{"formula": "Cu2ZnSiTe3S", "sg": "Cm", "xc": "r²SCAN with independent particles and HSE06's gap, at long wavelengths", "Δn(ω→0) in the IPA": 0.160, "static refractive index in the independent-particle approximation": 3.01}
{"formula": "Cd4BeS5", "sg": "I-4", "xc": "r²SCAN with independent particles and G0W0's gap, at long wavelengths", "Δn(ω→0) in the IPA": 0.009, "static refractive index in the independent-particle approximation": 2.26}
{"formula": "Ga4GeSb2Se", "sg": "I-42m", "xc": "r²SCAN with independent particles and G0W0's gap, at long wavelengths", "Δn(ω→0) in the IPA": 0.053, "static refractive index in the independent-particle approximation": 3.66}
{"formula": "potassium lanthanum double tungstate", "sg": "C2/m", "xc": "r²SCAN with independent particles and HSE06's gap, at long wavelengths", "Δn(ω→0) in the IPA": 0.027, "static refractive index in the independent-particle approximation": 2.00}
{"formula": "YAlCO", "sg": "R-3m", "xc": "r²SCAN with independent particles and HSE06's gap, at long wavelengths", "Δn(ω→0) in the IPA": 0.085, "static refractive index in the independent-particle approximation": 2.61}
{"formula": "zirconium orthogermanate", "sg": "I4_1/a", "xc": "r²SCAN with independent particles and HSE06's gap, at long wavelengths", "Δn(ω→0) in the IPA": 0.047, "static refractive index in the independent-particle approximation": 2.03}
{"formula": "SbSiTe3", "sg": "R-3", "xc": "r²SCAN with independent particles and HSE06's gap, at long wavelengths", "Δn(ω→0) in the IPA": 0.611, "static refractive index in the independent-particle approximation": 3.69}
{"formula": "InAlSb2", "sg": "P-4m2", "xc": "r²SCAN+rVV10 with independent particles and HSE06's gap, at long wavelengths", "Δn(ω→0) in the IPA": 0.005, "static refractive index in the independent-particle approximation": 3.39}
{"formula": "CaAlSiH", "sg": "P3m1", "xc": "r²SCAN+rVV10 with independent particles and HSE06's gap, at long wavelengths", "Δn(ω→0) in the IPA": 0.223, "static refractive index in the independent-particle approximation": 3.46}
{"formula": "AgMgInTe3", "sg": "Cm", "xc": "r²SCAN+rVV10 with independent particles and HSE06's gap, at long wavelengths", "Δn(ω→0) in the IPA": 0.038, "static refractive index in the independent-particle approximation": 2.71}
{"formula": "Zn3BeS4", "sg": "I-42m", "xc": "r²SCAN with independent particles and HSE06's gap, at long wavelengths", "Δn(ω→0) in the IPA": 0.007, "static refractive index in the independent-particle approximation": 2.28}
{"formula": "Sb4Te3Se3", "sg": "Pmc2_1", "xc": "r²SCAN with independent particles and HSE06's gap, at long wavelengths", "Δn(ω→0) in the IPA": 0.810, "static refractive index in the independent-particle approximation": 4.61}
{"formula": "6H-rubidium magnesium hydride", "xc": "r²SCAN with independent particles and HSE06's gap, at long wavelengths", "Δn(ω→0) in the IPA": 0.002, "static refractive index in the independent-particle approximation": 1.79}
{"formula": "Cs2NaMoBr6", "sg": "Fm-3m", "xc": "r²SCAN+U+rVV10 with independent particles and r²SCAN+U+rVV10's gap, at long wavelengths", "Δn(ω→0) in the IPA": 0.001, "static refractive index in the independent-particle approximation": 1.90}
{"formula": "Mg2RuH6", "sg": "Fm-3m", "xc": "r²SCAN with independent particles and HSE06's gap, at long wavelengths", "Δn(ω→0) in the IPA": 0.000, "static refractive index in the independent-particle approximation": 2.18}
{"formula": "Mg2HgTe3", "sg": "Cc", "xc": "r²SCAN with independent particles and G0W0's gap, at long wavelengths", "Δn(ω→0) in the IPA": 0.022, "static refractive index in the independent-particle approximation": 2.47}
{"formula": "Sb3AsTe6", "sg": "P21/m", "xc": "r²SCAN+D4 with independent particles and HSE06's gap, at long wavelengths", "Δn(ω→0) in the IPA": 1.038, "static refractive index in the independent-particle approximation": 4.96}
{"formula": "bismuthyl fluoride", "sg": "Pbcm", "xc": "r²SCAN with independent particles and HSE06's gap, at long wavelengths", "Δn(ω→0) in the IPA": 0.092, "static refractive index in the independent-particle approximation": 2.11, "measured": "BiOF (zavaritskite, P4/nmm): refractive index = 2.213 (at 589 nm)"}
{"formula": "Ag2CuTaTe4", "sg": "P-42m", "xc": "r²SCAN+rVV10 with independent particles and HSE06's gap, at long wavelengths", "Δn(ω→0) in the IPA": 0.115, "static refractive index in the independent-particle approximation": 2.86}
{"formula": "Sb4Te3S3", "sg": "Pmc2_1", "xc": "r²SCAN with independent particles and HSE06's gap, at long wavelengths", "Δn(ω→0) in the IPA": 0.547, "static refractive index in the independent-particle approximation": 4.08}
{"formula": "orthorhombic indium(III) tungstate", "xc": "r²SCAN with independent particles and HSE06's gap, at long wavelengths", "Δn(ω→0) in the IPA": 0.007, "static refractive index in the independent-particle approximation": 1.74}
{"formula": "Sr2ZnSbP", "sg": "Cmc2_1", "xc": "an independent-particle absorption spectrum (r²SCAN+rVV10, shifted to G0W0's gap)", "Δn(ω→0) in the IPA": 0.223, "spread of the absorption onset energy E_onset between polarisations [eV]": 0.32, "static refractive index in the independent-particle approximation": 2.84, "independent-particle electronic dielectric constant": 8.06, "theoretical optical absorption edge minus bandgap [eV]": 1.29}
{"formula": "Ba2SeO5", "sg": "I4mm", "xc": "r²SCAN with independent particles and HSE06's gap, at long wavelengths", "Δn(ω→0) in the IPA": 0.055, "static refractive index in the independent-particle approximation": 1.80}
{"formula": "copper(II) orthoarsenate", "sg": "P-1", "xc": "r²SCAN+U with independent particles and r²SCAN+U's gap, at long wavelengths", "Δn(ω→0) in the IPA": 0.188, "static refractive index in the independent-particle approximation": 2.04, "measured": "Cu3(AsO4)2 (lammerite, P21/c): refractive index = 1.9 (at 589 nm)"}
{"formula": "ZrSnO4", "sg": "Cmmm", "xc": "r²SCAN with independent particles and HSE06's gap, at long wavelengths", "Δn(ω→0) in the IPA": 0.116, "static refractive index in the independent-particle approximation": 1.99}
{"formula": "gallium sesquitelluride", "sg": "Cc", "xc": "r²SCAN with independent particles and HSE06's gap, at long wavelengths", "Δn(ω→0) in the IPA": 0.068, "static refractive index in the independent-particle approximation": 3.16}
{"formula": "Cu3TaTeS3", "sg": "R3m", "xc": "r²SCAN+rVV10 with independent particles and HSE06's gap, at long wavelengths", "Δn(ω→0) in the IPA": 0.094, "static refractive index in the independent-particle approximation": 2.65}
{"formula": "TeSe", "sg": "P1", "xc": "r²SCAN with independent particles and HSE06's gap, at long wavelengths", "Δn(ω→0) in the IPA": 1.310, "static refractive index in the independent-particle approximation": 5.26, "measured": "TeSe (phase not stated): refractive index = 2.8 (film, at 550 nm)"}
{"formula": "Cs2LiNbTe4", "sg": "Fddd", "xc": "r²SCAN+rVV10 with independent particles and HSE06's gap, at long wavelengths", "Δn(ω→0) in the IPA": 0.104, "static refractive index in the independent-particle approximation": 2.41}
{"formula": "ZnGa2GeN4", "sg": "Pmn2_1", "xc": "r²SCAN with independent particles and HSE06's gap, at long wavelengths", "Δn(ω→0) in the IPA": 0.021, "static refractive index in the independent-particle approximation": 2.21}
{"formula": "strontium diazide", "sg": "Fddd", "xc": "r²SCAN with independent particles and HSE06's gap, at long wavelengths", "Δn(ω→0) in the IPA": 0.608, "static refractive index in the independent-particle approximation": 1.86}
{"formula": "Ca3LaCr2Ti2O12", "sg": "P1", "xc": "r²SCAN+U with independent particles and r²SCAN+U's gap, at long wavelengths", "Δn(ω→0) in the IPA": 2.411, "static refractive index in the independent-particle approximation": 4.01}